DFT results

[r2SCAN+rVV10] Cs2OsP2 (Ibam): field gradient Vzz (Cs) = -8.15 ×10²¹ V/m², field gradient's asymmetry (Cs) = 0.59, quadrupole coupling size (Cs) = 0.676 MHz, highest NQR line (Cs) = 0.140 MHz, field gradient Vzz (P) = -3.65 ×10²¹ V/m², field gradient's asymmetry (P) = 0.60
[r²SCAN] C2SSbV4 (P-6m2): field gradient Vzz (C) = 0.44 ×10²¹ V/m², field gradient's asymmetry (C) = 0.00, field gradient Vzz (Sb) = -24.5 ×10²¹ V/m², field gradient's asymmetry (Sb) = 0.00, quadrupole coupling size (Sb) = 322 MHz, highest NQR line (Sb) = 96.6 MHz
[r²SCAN] Ta5Cr4Rh (P4/mmm): field gradient Vzz (Rh) = -7.94 ×10²¹ V/m², field gradient's asymmetry (Rh) = 0.00
[r²SCAN] Pd7In (I4/mmm): field gradient Vzz (In) = -1.17 ×10²¹ V/m², field gradient's asymmetry (In) = 0.00, quadrupole coupling size (In) = 21.8 MHz, highest NQR line (In) = 3.64 MHz